Computed values

Crystal	Symmetry	Theory	Volume per atom [Å³/atom]
TaVB$_3$	Cmcm, No. 63	r²SCAN	9